{"formula": "ScCoAl2", "sg": "Cmcm", "xc": "r²SCAN", "Im ε_inter at ħω = 3 eV": 11, "Im ε_inter at ħω = 5 eV": 8.4}
{"formula": "ThAgAsO", "sg": "P4/nmm", "xc": "r²SCAN shifted to the HSE06 gap", "ordinary refractive index at 589 nm": 4.20, "refractive index at 589 nm for light polarized along c": 4.42}
{"formula": "orthorhombic BaSi", "sg": "Pnma", "xc": "r²SCAN", "Im ε_inter at ħω = 3 eV": 14, "Im ε_inter at ħω = 5 eV": 6.5}
{"formula": "hexagonal SrPt2Au3", "sg": "P6/mmm", "xc": "r²SCAN", "unscreened Drude plasma frequency ħω_p [eV]": 5.07, "minimum unscreened plasma energy over polarizations [eV]": 4.77, "plasmonic figure of merit −ε′/ε″ at 633 nm": 0.31, "solar absorptivity of the opaque material [%]": 41, "T_lum (film thickness 10 nm) [%]": 31, "energy width ΔE of the hyperbolic window [eV]": 0.00}
{"formula": "PtC4O2N2H10Cl2", "sg": "P-1", "xc": "r²SCAN+rVV10", "electron effective mass m* along a direction tilted 13° from the reciprocal axis b* [m₀]": 1.6, "electron effective mass along a direction 12° from [10−1] [m₀]": 6.8, "electron effective mass at 31° from the a axis [m₀]": 8.8}
{"formula": "tetragonal LaNiPtGa2", "sg": "P4/nmm", "xc": "r²SCAN", "V_zz at the La nucleus [×10²¹ V/m²]": 4.18, "asymmetry parameter η of the La EFG tensor": 0.00, "abs(C_Q) for La [MHz]": 20.8, "highest-frequency La NQR line [MHz]": 4.47, "V_zz at the Ni nucleus [×10²¹ V/m²]": 3.78, "asymmetry parameter η of the Ni EFG tensor": 0.00}
{"formula": "CaSnO3", "sg": "C2/c", "xc": "r²SCAN", "stiffness coefficient c44 [GPa]": 78.9, "stiffness coefficient c55 [GPa]": 91.8, "stiffness coefficient c66 [GPa]": 72.1, "stiffness coefficient c15 [GPa]": 2.8, "stiffness coefficient c25 [GPa]": 13.4, "stiffness coefficient c35 [GPa]": 17.3}
{"formula": "rhombohedral CsAcSeS", "sg": "R3m", "xc": "r²SCAN+rVV10", "basal-plane hole effective mass [m₀]": 1.8, "effective mass of holes in the c direction [m₀]": 31}
{"formula": "tetragonal Mg5Pd4Ga", "sg": "P4/mmm", "xc": "r²SCAN", "reflectivity (450 nm) [%]": 60, "reflectivity (550 nm) [%]": 72, "reflectivity (633 nm) [%]": 75, "reflectivity (650 nm) [%]": 76}
{"formula": "TmAuAl", "sg": "Pnma", "xc": "r²SCAN", "shear modulus μ [GPa]": 50.7, "tensile modulus [GPa]": 132, "Poisson ratio": 0.30, "density [g/cm3]": 10.9, "inverse volume compressibility [GPa]": 109, "A_U": 0.26}
{"formula": "C16H11AgF2N3O2P", "sg": "P-1", "xc": "r²SCAN+rVV10", "compression modulus [GPa]": 22}
{"formula": "monoclinic TlCu2IBr2", "sg": "P2_1/m", "xc": "r²SCAN+SOC", "SOC-corrected r2SCAN band gap [eV]": 2.11}
{"formula": "tetragonal Zr4RuZn3", "sg": "P4/mmm", "xc": "r²SCAN", "plasma frequency [eV]": 2.20, "v_F,rms [×10⁵ m/s]": 3.47, "electrical resistivity times electron MFP [×10⁻¹⁶ Ω m²]": 36.8}
{"formula": "rhombohedral Mg4AuGa", "sg": "R-3m", "xc": "r²SCAN", "average Bader volume per Mg atom [Å^3]": 8.1, "average Bader volume per Au atom [Å^3]": 50.3, "average Bader volume per Ga atom [Å^3]": 49.3}
{"formula": "orthorhombic PtS2", "sg": "Pnma", "xc": "r²SCAN", "hole mass along the a-axis [m₀]": 0.76, "effective mass of holes in the c direction [m₀]": 1.5, "hole effective mass along the b axis [m₀]": 2.3}
{"formula": "rhombohedral SrCrSn(PO4)3", "sg": "R-3", "xc": "r²SCAN+U", "d(log moment)/d(log volume)": -0.02, "inverse volume compressibility [GPa]": 51.7}